Simulation summary

## Pca2_1 Hf0.5Zr0.5O2 (101) slab in vacuum (8 cation layers), polar axis c, Hf and Zr in alternate planes, with 1 × (O²⁻ added on the positive face and O²⁻ taken off on the negative face) per 37 Å² cell
r2SCAN+rVV10 results
remark: not checked against measurements; it may have no barrier to the lower form; only metastable
mean cation–O bond length for 2-coordinate O on the negatively polarized surface: 2.06 angstrom
mean net atomic charge from Bader analysis for oxygen bonded to 2 cations on the face at the negative end of the polarisation: -1.34 e
mean cation–O bond length for 3-coordinate O on the negatively polarized surface: 2.13 angstrom
mean net atomic charge from Bader analysis for oxygen bonded to 3 cations on the face at the negative end of the polarisation: -1.31 e

## a free-standing (011) film of 8 cation layers cut from polar orthorhombic (Pca21) HfO2, polar axis c, with 1 H2O taken up on each face and 1 × (H⁺ taken off on the positive face and H⁺ added on the negative face) per 37 Å² cell
r2SCAN+rVV10 results
remark: not checked against measurements
mean cation–O bond length for 2-coordinate O on the positively polarized surface: 1.98 angstrom
average Bader charge of O_2c on the P+ surface: -1.26 e
mean cation–O bond length for 3-coordinate O on the positively polarized surface: 2.09 angstrom
average Bader charge of O_3c on the P+ surface: -1.29 e
mean bond length ⟨d⟩ between OH and its 1 cation neighbour on the face with positive bound charge: 1.93 angstrom
average net Bader charge of 1-fold cation-coordinated OH at the positive polar surface: -0.63 e